Simulation summary

crystal	space group	case	theory	result
Sc8CTe3Se3	R-3m	-	r2SCAN	unscreened free-carrier plasma energy ħω_p 2.27 eV; lowest unscreened intraband plasma energy over electric-field directions 1.71 eV; lowest plasmon frequency 16.66 eV; plasmonic quality factor −ε1/ε2 at 633 nm 0.05; solar absorptivity of the opaque material 57 %; T_vis of a 10 nm film 58 %
Hg2Ta2F11	C2/c	-	r2SCAN	V/N 16.8 Å³/atom
HgTlRb2Cl5	Cmcm	-	r²SCAN+rVV10	average Bader volume of Rb 27.7 Å³; average Bader volume of Tl 33.2 Å³; average Bader volume of Hg 20.0 Å³; average Bader volume of Cl 31.7 Å³
Pt2PdCaO6	Cmmm	-	r²SCAN shifted to the HSE06 gap	refractive index n (λ → ∞) 2.72; optical dielectric constant 7.41; index of refraction n for 589 nm light 3.03; long-wavelength refractive-index anisotropy 0.108; optical birefringence at 589 nm 0.266; direct absorption edge (α = 1 μm⁻¹) 2.24 eV
MgTl3Li3Br8	R-3m	-	r2SCAN	electronic band gap at the r2SCAN level without SOC 2.28 eV
Pt9CrTi2	P4/mmm	-	r2SCAN	magnitude of the spin contribution to the chromium magnetic moment in the presence of SOC 3.37 Bohr magnetons; total spin magnetic moment with spin-orbit coupling 3.45 μB per formula unit
La2BaTe4	Cmcm	-	r²SCAN+rVV10	bandgap pressure coefficient αP -76.4 meV/GPa; calculated band gap volume deformation potential 2.98 eV; calculated direct band gap deformation potential ∂Eg,dir/∂ln V 2.76 eV; B 39.0 GPa
C5H9N9O2S	P-1	-	r²SCAN+rVV10	bandgap pressure coefficient αP -102 meV/GPa; calculated band gap volume deformation potential 1.57 eV; calculated direct band gap deformation potential ∂Eg,dir/∂ln V 1.03 eV; B 15.4 GPa
FeCoNiO4	Imma	-	r²SCAN+U	B0 200 GPa
HfNiAsO6	P42nm	-	r²SCAN+U	spin splitting between the valence band edges 0.06 eV; opposite-spin conduction band edge above the CBM 2.23 eV
AlRu2Ce2	Cmce	99Ru Mössbauer spectrum	r2SCAN	Ru isomer shift relative to Ru metal -0.04 mm/s; eQV_zz(Ru) 1.49 mm/s; EFG tensor eigenvalue Vzz for Ru 19.2 ×10²¹ V/m²; electric field gradient asymmetry η at the ruthenium nucleus 0.53
Ga3Nb2	Fdd2	-	r2SCAN	nearest-neighbour Ga–Ga distance 2.57 Å; nearest-neighbour Nb–Ga distance 2.69 Å